formula & space group & case & functional & remark & result \\
\hline
monoclinic Ga2O3 & - & nearest-neighbor N_O–Vac_O pair, O sites: CN = 4 to Ga, d_avg = 2.01 Å, and CN = 3 to Ga, d_avg = 1.87 Å, M = 1 μB (q = 0), 0 μB (q = -1), metastable at q = 0 & HSE06 & one charge is never the lowest (negative U); the host also self-traps holes; such barriers missed their lab check, and real ones can be far lower & nonradiative hole capture barrier in the Marcus approximation, charge state -1 before capture 0.19 eV \\
zincblende GaP & - & Vac_Ga, N↑ − N↓ equivalent to 2 μB at q = -1 and 1 μB at q = -2 & DD-r²SCAN & the carrier changes its orbital on the way; such barriers missed their lab check, and real ones can be far lower & activation barrier for capture of an electron at charge -1, Marcus model 1.88 eV; nonradiative hole capture barrier in the Marcus approximation, charge state -2 before capture 0.54 eV \\
diamond cubic Si & - & nearest-neighbor Zn_Si–Zn_Si pair, N↑ − N↓ equivalent to 2 μB at q = 0 and 1 μB at q = -1 & HSE06 & the spin is unsure; such barriers missed their lab check, and real ones can be far lower & nonradiative hole capture barrier in the Marcus approximation, charge state -1 before capture 0.27 eV \\
MgO & Fm-3m & Vac_Mg, N↑ − N↓ equivalent to 3 μB at q = +1 and 2 μB at q = 0 & HISS & the carrier changes its orbital on the way; such barriers missed their lab check, and real ones can be far lower & nonradiative hole capture barrier in the Marcus approximation, charge state 0 before capture 0.05 eV \\
zincblende GaAs & F-43m & nearest-neighbor O_As–H_i pair, N↑ − N↓ equivalent to 0 μB at q = +2 and 1 μB at q = +1 & HSE06 & one charge is never the lowest (negative U); other motions may carry the capture; one vibration describes it poorly; such barriers missed their lab check, and real ones can be far lower & activation barrier for capture of an electron at charge +2, Marcus model 0.02 eV \\
rhombohedral perovskite LaAlO3 & - & N_O, N↑ − N↓ equivalent to 1 μB at q = +4 and 0 μB at q = +3 & DD-r²SCAN & it has rearranged away from the named sites; such barriers missed their lab check, and real ones can be far lower & activation barrier for capture of an electron at charge +4, Marcus model 2.37 eV; classical hole capture barrier at charge +3 from the configuration coordinate diagram 0.05 eV; nonradiative hole capture barrier in the Marcus approximation, charge state +3 before capture 0.06 eV \\
hexagonal GaN & - & nearest-neighbor Zn_Ga–Vac_N pair, N↑ − N↓ equivalent to 0 μB at q = +2 and 1 μB at q = +1 & HSE06 & one charge is never the lowest (negative U); such barriers missed their lab check, and real ones can be far lower & activation barrier for capture of an electron at charge +2, Marcus model 0.45 eV; classical hole capture barrier at charge +1 from the configuration coordinate diagram 0.00 eV; nonradiative hole capture barrier in the Marcus approximation, charge state +1 before capture 0.00 eV \\
zinc-blende ZnSe & F-43m & Se on Zn's site, net spin 0 μB at charge +2 and 1 μB at charge +1 & HISS & a lower electronic state was found; the carrier changes its orbital on the way; such barriers missed their lab check, and real ones can be far lower & activation barrier for capture of an electron at charge +2, Marcus model 0.77 eV; classical hole capture barrier at charge +1 from the configuration coordinate diagram 0.10 eV; nonradiative hole capture barrier in the Marcus approximation, charge state +1 before capture 0.10 eV \\
sinoite (Si2N2O) & - & N_O, N↑ − N↓ equivalent to 1 μB at q = 0 and 0 μB at q = -1 & DD-r²SCAN & such barriers missed their lab check, and real ones can be far lower & nonradiative hole capture barrier in the Marcus approximation, charge state -1 before capture 0.79 eV \\
bixbyite In2O3 & - & nearest-neighbor F_O–Vac_In pair, In site, CN = 6 (O), d_avg = 2.19 Å, M = 1 μB (q = +1), 0 μB (q = 0) & HSE06 & one charge is never the lowest (negative U); a lower electronic state was found; the host also self-traps holes; such barriers missed their lab check, and real ones can be far lower & nonradiative hole capture barrier in the Marcus approximation, charge state 0 before capture 0.03 eV \\
low quartz (SiO2) & - & nearest-neighbor P_Si–Vac_Si pair, N↑ − N↓ equivalent to 0 μB at q = -1 and 1 μB at q = -2 & r2SCAN & a lower electronic state was found; one charge is never the lowest (negative U); one vibration describes it poorly; from an extrapolated curve; such barriers missed their lab check, and real ones can be far lower & activation barrier for capture of an electron at charge -1, Marcus model 0.04 eV \\
wurtzite AlN & P63mc & Au on Al's site, net spin 2 μB at charge 0 and 1 μB at charge -1 & r2SCAN & such barriers missed their lab check, and real ones can be far lower & nonradiative hole capture barrier in the Marcus approximation, charge state -1 before capture 0.56 eV \\
α-Al2O3 & R-3c & As on O's site, net spin 0 μB at charge +3 and 1 μB at charge +2, in a metastable form at charge +3 & HISS & it has rearranged away from the named sites; one charge is never the lowest (negative U); such barriers missed their lab check, and real ones can be far lower & activation barrier for capture of an electron at charge +3, Marcus model 1.30 eV; classical hole capture barrier at charge +2 from the configuration coordinate diagram 0.48 eV; nonradiative hole capture barrier in the Marcus approximation, charge state +2 before capture 0.18 eV \\
InGaZnO4 & P2/m & nearest-neighbor Al_Zn–Li_Zn pair, no cation disorder, net spin moment per supercell 1 μB in charge state +1 and 0 μB in charge state 0 & HSE06 & from an extrapolated curve; such barriers missed their lab check, and real ones can be far lower & activation barrier for capture of an electron at charge +1, Marcus model 0.39 eV; classical hole capture barrier at charge 0 from the configuration coordinate diagram 0.24 eV; nonradiative hole capture barrier in the Marcus approximation, charge state 0 before capture 0.22 eV \\
rutile GeO2 & P4_2/mnm & W_Ge, N↑ − N↓ equivalent to 1 μB at q = +1 and 2 μB at q = 0 & r2SCAN & one charge would lose its carrier to a band; from an extrapolated curve; such barriers missed their lab check, and real ones can be far lower & activation barrier for capture of an electron at charge +1, Marcus model 0.24 eV; nonradiative hole capture barrier in the Marcus approximation, charge state 0 before capture 1.19 eV \\
monoclinic HfO2 & P21/c & interstitial H next to interstitial O, net spin 1 μB at charge 0 and 0 μB at charge -1 & r2SCAN & one charge is never the lowest (negative U); from an extrapolated curve; such barriers missed their lab check, and real ones can be far lower & activation barrier for capture of an electron at charge 0, Marcus model 0.92 eV \\
wurtzite ZnO & - & Pt_Zn, N↑ − N↓ equivalent to 0 μB at q = 0 and 1 μB at q = -1, higher-lying local minimum at q = 0 & r2SCAN & one charge would lose its carrier to a band; from an extrapolated curve; such barriers missed their lab check, and real ones can be far lower & activation barrier for capture of an electron at charge 0, Marcus model 0.17 eV; nonradiative hole capture barrier in the Marcus approximation, charge state -1 before capture 0.13 eV \\
4H-SiC & - & nearest-neighbor O_C–H_i pair, at the k site of the C sublattice, magnetization 0 μB (charge state +1) and 1 μB (charge state 0), metastable geometry in charge state +1 & HISS & the carrier changes its orbital on the way; such barriers missed their lab check, and real ones can be far lower & activation barrier for capture of an electron at charge +1, Marcus model 0.00 eV \\
anatase (TiO2) & - & Sc_Ti, N↑ − N↓ equivalent to 1 μB at q = 0 and 0 μB at q = -1 & HISS & the same atoms are lower as another defect; the carrier changes its orbital on the way; the host also self-traps holes; such barriers missed their lab check, and real ones can be far lower & nonradiative hole capture barrier in the Marcus approximation, charge state -1 before capture 0.01 eV \\
diamond-cubic Ge & - & nearest-neighbor Vac_Ge–O_i pair, N↑ − N↓ equivalent to 0 μB at q = 0 and 1 μB at q = -1 & HSE06 & such barriers missed their lab check, and real ones can be far lower & activation barrier for capture of an electron at charge 0, Marcus model 0.28 eV; nonradiative hole capture barrier in the Marcus approximation, charge state -1 before capture 0.11 eV \\
HfZrO4 & Pc & vacancy of O next to a vacancy of O, on the O site with 2 Hf + 1 Zr neighbours at a mean 2.11 Å and the O site with 2 Hf + 2 Zr neighbours at a mean 2.19 Å, net spin 0 μB at charge +2 and 1 μB at charge +1 & HISS & a lower electronic state was found; such barriers missed their lab check, and real ones can be far lower & activation barrier for capture of an electron at charge +2, Marcus model 0.10 eV \\
cubic Y2O3 & Ia-3 & O_i, N↑ − N↓ equivalent to 1 μB at q = -1 and 0 μB at q = -2 & DD-r²SCAN & one charge is never the lowest (negative U); the host also self-traps holes; such barriers missed their lab check, and real ones can be far lower & nonradiative hole capture barrier in the Marcus approximation, charge state -2 before capture 0.11 eV \\
monoclinic ZrO2 & P21/c & Cu on Zr's site, net spin 1 μB at charge 0 and 0 μB at charge -1 & DD-r²SCAN & the spin is unsure; a lower electronic state was found; the host also self-traps holes; such barriers missed their lab check, and real ones can be far lower & nonradiative hole capture barrier in the Marcus approximation, charge state -1 before capture 0.00 eV \\
cubic BN & - & Cr_B, N↑ − N↓ equivalent to 3 μB at q = 0 and 4 μB at q = -1 & DD-r²SCAN & the carrier changes its orbital on the way; such barriers missed their lab check, and real ones can be far lower & activation barrier for capture of an electron at charge 0, Marcus model 0.78 eV \\
beta-Si3N4 & P6_3/m & nearest-neighbor C_Si–Ti_Si pair, N↑ − N↓ equivalent to 0 μB at q = 0 and 1 μB at q = -1, higher-lying local minimum at q = 0 & HSE06 & such barriers missed their lab check, and real ones can be far lower & activation barrier for capture of an electron at charge 0, Marcus model 1.39 eV; classical hole capture barrier at charge -1 from the configuration coordinate diagram 2.30 eV; nonradiative hole capture barrier in the Marcus approximation, charge state -1 before capture 2.02 eV \\